Calculated properties

θ-Al2O3 (C2/m), F on O's site next to interstitial H, charge -1, spin 1/2, on the O site with 3 Al at a mean 1.83 Å, about C1 symmetry, nucleus: Al with 3 O at 1.76 to 1.80 Å and 1 F at 1.93 Å, with the most spin by HSE06 (remark: this charge is never the stable one; the isotropic part lacks core polarization) -> ²⁷Al Fermi contact coupling A_iso 672 MHz, axial part b of the aluminum-27 hyperfine interaction (A∥ = A_iso + 2b) 28.9 MHz
Al1 N1, magnesium–carbon complex (MgAl–CN), charge -1, spin 1/2, about C3v symmetry, nucleus: Al with 4 N at 1.86 to 1.91 Å, 4.92 Å from the atom with the most spin, mean of 3 alike by r2SCAN on HSE06 geometries (remark: the isotropic part lacks core polarization) -> ²⁷Al Fermi contact coupling A_iso 2.14 MHz, axial part b of the aluminum-27 hyperfine interaction (A∥ = A_iso + 2b) 0.51 MHz